r2SCAN meta-GGA predicts that orthorhombic ZrIrAl in Pnma has an average volume per atom of 17.3 Å3/atom.
r2SCAN meta-GGA predicts that orthorhombic CrFeAlB2 in Amm2 has an average Bader volume per Cr atom of 10.6 Å^3, an average Bader volume per Fe atom of 11.5 Å^3, an average Bader volume per Al atom of 6.5 Å^3 and an average Bader volume per B atom of 8.7 Å^3.
r2SCAN meta-GGA predicts that tetragonal Sc3Pt4Zn in P4/mmm has a plasma frequency of 5.60 eV, a r.m.s. Fermi speed of 7.25 ×10⁵ m/s, a resistivity–mean free path product (ρλ) of 11.7 ×10⁻¹⁶ Ω m², a plasma frequency along the direction where it is lowest of 2.74 eV, a max. plasma freq. of 6.58 eV and an electrical resistivity times electron mean free path (ρ·λ) for transport along the best axis of 8.51 ×10⁻¹⁶ Ω m².
r²SCAN+rVV10 predicts that monoclinic Tl2AlCr2Te6 in C2/m has a Vzz at the Tl nucleus of -7.80 ×10²¹ V/m², a Tl quadrupolar asymmetry parameter ηQ of 0.14, a Vzz at the Al nucleus of -0.59 ×10²¹ V/m², an Al quadrupolar asymmetry parameter ηQ of 0.43, an Al quadrupolar coupling constant CQ (absolute value) of 2.08 MHz and a max. NQR freq. (Al) of 0.602 MHz.
r²SCAN+rVV10 gives rhombohedral Y8PtTe4Se3 in R-3m a reflectivity for light of wavelength 450 nm of 23 %, a reflectivity for light of wavelength 550 nm of 27 %, a reflectivity for light of wavelength 633 nm of 31 % and a reflectivity for light of wavelength 650 nm of 32 %.
r²SCAN+rVV10 predicts that monoclinic ZnSeO3 in C2/m has an average Bader volume per Zn atom of 8.3 Å^3, an average Bader volume per Se atom of 16.8 Å^3 and an average Bader volume per O atom of 14.0 Å^3.
r2SCAN meta-GGA predicts that hexagonal Mg2Pd3In3 in P63/mcm has an interband imaginary permittivity ε″ at 3 eV of 9.8 and an interband imaginary permittivity ε″ at 5 eV of 4.9.
r²SCAN+rVV10 predicts that Ba2ZnS3 in Pnma has an average net Bader charge per Ba atom of 1.47 e, an average net Bader charge per Zn atom of 0.87 e and an average net Bader charge per S atom of -1.27 e.
r2SCAN meta-GGA gives RhPd2Zn5 in I4/mmm a rhodium 4d occupation number per atom of 8.9, an occupied Rh 4d band centre relative to EF of -2.38 eV, a palladium 4d occupation number per atom of 9.5, an occupied Pd 4d band centre relative to EF of -3.24 eV, a zinc 3d occupation number per atom of 10 and an occupied Zn 3d band centre relative to EF of -7.54 eV.
r2SCAN meta-GGA predicts that monoclinic K2Cu3As4O12 in C2/m has a shear modulus of 26.3 GPa, an elastic modulus of 67.0 GPa, a Poisson's coefficient ν of 0.27, a mass per unit volume of 4.28 g cm⁻³, a bulk modulus under hydrostatic loading of 39.3 GPa and a universal anisotropy index A^U of 2.6.
r2SCAN meta-GGA predicts that orthorhombic Sr2Ni5Cu5 in Pmmm has a minimum Ni–Cu interatomic distance of 2.44 angstrom, a Cu–Cu nearest-neighbor distance of 2.50 angstrom and a minimum Sr–Cu interatomic distance of 2.89 angstrom.
r2SCAN meta-GGA predicts that CuSi3P4 in Fmm2 has a copper 3d occupation number per atom of 9.7, an occupied Cu 3d band centre relative to EF of -3.98 eV, a silicon 3p occupation number per atom of 2.5, a phosphorus 3p occupation number per atom of 3.8 and an occupied P 3p band centre relative to EF of -5.36 eV.
r2SCAN meta-GGA gives trigonal Co4Ni7Cu in P-3m1 a formation enthalpy of 0.01 eV per atom.
r²SCAN+rVV10 gives C26H34Cl2N6O4 in P-1 an average Bader volume per C atom of 10.0 Å^3, an average Bader volume per H atom of 4.6 Å^3, an average Bader volume per O atom of 19.6 Å^3, an average Bader volume per N atom of 14.2 Å^3 and an average Bader volume per Cl atom of 35.1 Å^3.
r²SCAN shifted to the HSE06 gap predicts that monoclinic BaEr4Si5O17 in P21/m has an index of refraction along b at a wavelength of 589 nm of 1.71, a refractive index n in the crystallographic c direction at λ = 589 nm of 1.73 and a refractive index along a* (λ = 589 nm) of 1.74.
r2SCAN meta-GGA predicts that TiCuAuZn in F-43m has a formation enthalpy of -0.24 eV per atom.
r²SCAN+rVV10 predicts that orthorhombic HSO3F in P212121 has a stiffness coefficient c44 of 12.6 GPa, a stiffness coefficient c55 of 7.7 GPa and a stiffness coefficient c66 of 7.4 GPa.
r2SCAN meta-GGA gives monoclinic Y8CuAg2 in Cm a minimum Y–Cu interatomic distance of 2.68 angstrom and a minimum Y–Ag interatomic distance of 2.94 angstrom.
r2SCAN meta-GGA gives orthorhombic La2Ir in Cmc21 an average Bader volume per La atom of 26.8 Å^3 and an average Bader volume per Ir atom of 34.3 Å^3.
r2SCAN meta-GGA predicts that tetragonal Ca2Ag3GaSn4 in P-4m2 has a theoretical Eg (with SOC) of 0.00 eV.
r2SCAN meta-GGA predicts that BeGeN2 in Pna21 has a bulk-to-shear modulus ratio of 1.32, a compressional wave velocity of 9.19 km/s, a speed of sound (transverse waves) of 5.64 km/s, an average sound velocity of 6.22 km/s, a Debye temperature TD of 885 K and an amorphous limit of the lattice thermal conductivity of 2.6 W m⁻¹ K⁻¹.
r2SCAN meta-GGA gives tetragonal TiMnPd6 in P4/mmm a total magnetic moment per atom of 0.00 μ_B/atom.
HSE06 hybrid DFT predicts that LaAg3Cl6 in R-3 has a theoretical Eg of 4.54 eV.
r2SCAN meta-GGA gives hexagonal SrPdZn in P63/mmc a minimum Pd–Zn interatomic distance of 2.53 angstrom and a minimum Sr–Zn interatomic distance of 3.33 angstrom.